Formula  Symmetry  Functional  Result
CuFeV2O7  C2  r²SCAN+U  nearest neighbours (V–O) 1.67 Å; nearest neighbours (Fe–O) 1.95 Å; nearest neighbours (Cu–O) 2.02 Å
CaCo2(PO4)2  C2/c  r²SCAN+U  nearest neighbours (P–O) 1.52 Å; nearest neighbours (Co–O) 1.96 Å; nearest neighbours (Ca–O) 2.29 Å
PuPtCdO$_{6}$  P$\bar{3}$1c, #163  r²SCAN  nearest neighbours (Pt–O) 2.01 Å; nearest neighbours (Pu–O) 2.08 Å; nearest neighbours (Cd–O) 2.29 Å
UCuO$_{4}$  P2$_{1}$/c, #14  r²SCAN+U  nearest neighbours (U–O) 1.90 Å; nearest neighbours (Cu–O) 1.94 Å
HfLaN$_{2}$  R$\bar{3}$m, #166  r²SCAN  nearest neighbours (Hf–N) 2.26 Å; nearest neighbours (La–N) 2.62 Å
Cu$_{9}$Co$_{4}$Zr$_{11}$  Cmmm, #65  r²SCAN  nearest neighbours (Zr–Co) 2.53 Å; nearest neighbours (Co–Cu) 2.65 Å; nearest neighbours (Zr–Cu) 2.76 Å
Bi$_{4}$Pd$_{5}$  C2/m, #12  r²SCAN  nearest neighbours (Pd–Pd) 2.77 Å; nearest neighbours (Pd–Bi) 2.86 Å
LiC$_{3}$O$_{3}$N$_{3}$H$_{3}$Cl  R3m, #160  r²SCAN+rVV10  nearest neighbours (N–H) 1.03 Å; nearest neighbours (C–O) 1.22 Å; nearest neighbours (Li–O) 1.91 Å; nearest neighbours (H–Cl) 2.08 Å
AgAu6Zn2  P-62m  r²SCAN  nearest neighbours (Au–Zn) 2.65 Å; nearest neighbours (Ag–Au) 2.83 Å
RuErGe  Pnma, #62  r²SCAN  nearest neighbours (Ru–Ge) 2.51 Å; nearest neighbours (Er–Ru) 2.90 Å
Si$_{3}$H  R$\bar{3}$m, #166  r²SCAN+rVV10  nearest neighbours (Si–H) 1.49 Å; nearest neighbours (Si–Si) 2.34 Å
Ir$_{3}$Ni$_{7}$Si$_{4}$  C2/m, #12  r²SCAN  nearest neighbours (Ni–Si) 2.27 Å; nearest neighbours (Ni–Ni) 2.39 Å; nearest neighbours (Ir–Si) 2.47 Å